Q: What does r2SCAN give for Ni4Zn5 (I4/mmm, #139)?
A: The average volume of nickel atoms by Bader partitioning is 12.0 Å^3 and the average volume of zinc atoms by Bader partitioning is 11.8 Å^3.